First-principles data

According to HSEsol, cubic Rb3Bi (Fm-3m) (+1.5% uniaxial strain along [111], other dimensions held) has a calculated band gap of 0.44 eV.
According to PET-OMat-S (machine-learned potential), Sr2TiSnO6 (Pmm2) (at 7.5 GPa) has a volume of 12.6 Å³/atom.
According to rev-vdW-DF2, ordered W0.25Mo0.75Se0.5Te1.5 (No. 156) has an energy of formation of -0.27 eV/atom.
At the MACE-MPA-0 (machine-learned potential) level, TiGeSi (No. 15) (+2% uniaxial strain along [001]) shows a volume of 15.2 Å³/atom.